CH<sub>3</sub>CH<sub>2</sub>OH* → CH<sub>2</sub>CH<sub>2</sub>OH* + H* on Mo(110) precovered with 1.8 CH<sub>2</sub>CHCHCH<sub>2</sub>/nm², 1.12 nm² cell
functional: rev-vdW-DF2
remark: this method missed its lab check on clean surfaces' barriers; the layer has a lower arrangement that the search missed
intrinsic activation energy of the surface step, from the adsorbed reactant: 0.77 eV
reverse barrier height, E<sub>b</sub>,rev, from products at infinite separation on the surface: 1.33 eV
difference in gas-referenced transition-state energy between the covered and clean surfaces (covered − clean): 0.24 eV

N<sub>2</sub>H<sub>4</sub>* → NH<sub>2</sub>NH* + H* on Ru(0001) precovered with 2.9 CH<sub>2</sub>CHCH<sub>2</sub>/nm², 1.02 nm² cell
functional: harmonic transition-state theory on rev-vdW-DF2
remark: this method missed its lab check on clean surfaces' barriers
decadic logarithm of the forward rate coefficient in s⁻¹ at 200 °C: 7.7
decadic logarithm of the forward rate coefficient in s⁻¹ at 300 °C: 8.7
decadic logarithm of the forward rate coefficient in s⁻¹ at 400 °C: 9.4
log10 of the reverse reaction rate per site in s⁻¹ at unit coverages and 300 °C: 0.5

gallium nitride, boron-vacancy pair (BGa–VGa), charge -2, C1 symmetry, atom: the defect's B, with 4 N as neighbours
functional: DFT (r2SCAN)
remark: the defect has a further local mode, which wasn't calculated
largest wavenumber from the one-atom partial Hessian (rest of the lattice frozen): 687 cm-1
second-highest vibrational wavenumber from the single-atom partial Hessian (all other atoms frozen): 629 cm-1
Einstein-oscillator wavenumber ν̃_E for one atom vibrating along its axis of smallest force constant in an otherwise rigid lattice: 583 cm-1

amorphous In-Ga-Zn oxide (In:Ga:Zn = 1:2:1), Zn atom (bonded to 4 O; 2.49 Å from the defect) at interstitial H (charge -1; as a hydroxyl; nearest metals Zn at 2.5 Å, Zn at 2.5 Å, Ga at 2.6 Å, Ga at 2.6 Å and Ga at 2.9 Å)
functional: DFT (r2SCAN)
remark: not checked against measurements; a learned potential made the glass; metals trap two of the electrons, and in HSE06 such forms are almost never as stable as charge +1; includes a lasting rearrangement of the glass; without the cell's charged background, about 0.2 eV higher per unit of positive charge; with the core hole its sign may differ
Zn 1s XPS binding energy shift (initial-state approximation) referenced to the mean of all Zn sites in the defect-free film: -0.50 eV
initial-state Zn 1s core-level binding energy shift relative to the same atom in the defect-free structure: -0.43 eV